With AM05, we obtain for LiSrAs (P63/mmc, no. 194) (remark: doubtful) an electron effective mass of 0.41 m_0. Calculations on CsRbK2Au2Bi2 (Pm) with r²SCAN yield an electron effective mass of 0.27 m_0.